DFT results

| formula | space group | case | theory | remark | result |
|---|---|---|---|---|---|
| orthorhombic BCr2 | - | (001) biaxial strain, ε = +1.2% | HSEsol | - | N(E) within ~0.4 eV of EF 0.488 states/eV per atom |
| FeGe2MgZr | No. 12 | - | r2SCAN+rVV10 | - | mean atomic volume 16.5 Å³/atom |
| B4Mn | No. 71 | 120° spin spiral | r2SCAN+rVV10 | - | magnetic moment 0.00 Bohr magnetons per atom |
| W2Mo2CrN5 | P3m1 | +1.5% uniaxial strain along [0001] | DFT (PBEsol) | - | calculated bandgap energy 0.00 eV |
| AgNiS2 | No. 194 | (0001) biaxial strain, ε = +2.25% | r2SCAN meta-GGA | - | mean atomic volume 18.1 Å³/atom |
| Ca3Ga3O14Sn2V | No. 150 | lattice parameters set to Ca3Al3Sn2VO14 values | r2SCAN meta-GGA | - | optical absorption threshold at 10 per micron 2.749 eV; spectral reflectance at 589 nm 16.77 %; RI at 589 nm 2.385; RI at 193 nm 1.884; extinction coefficient at 193 nm 0.730 |
| C2H6N10O2 | No. 2 | (001) biaxial strain, ε = -2% | TASK | doubtful | electron effective mass m* 4.65 m0 |
| Cs2O7U2 | No. 12 | (001) biaxial strain, ε = +0.75% | r2SCAN meta-GGA | - | maximum first-shell bond length around oxygen 2.336 Å; ε⊥ (normal to the (001) plane) -0.717 % |